Calculated properties

Compound & Space group & Functional & Electron effective mass [mₑ] \\
\hline
orthorhombic rubidium cobalt telluride (Rb₂CoTe₂) & Ibam & r2SCAN+rVV10 & 9.30 \\
tetragonal Pr₂Zr₂O₅Se₂ & I4/mmm & DFT (r2SCAN) & 0.77 \\
monoclinic C₆H₁₀Cl₂CuN₁₄ & P2₁/c & r2SCAN+rVV10 & 6.70 \\
cubic CaHfF₆ & - & DFT (r2SCAN) & 0.67 \\
monoclinic strontium bismuth indium oxide (Sr₂BiInO₆) & P2₁/c & DFT (r2SCAN) & 0.54 \\
Rb2LiTiBr6 & C2/m & r2SCAN+U+rVV10 & 4.10 \\
trigonal Nb₃I₇Cl & P3m1 & r2SCAN+rVV10 & 5.80 \\
monoclinic potassium samarium erbium oxide (K₃Sm₂ErO₆) & C2/m & DFT (r2SCAN) & 0.70 \\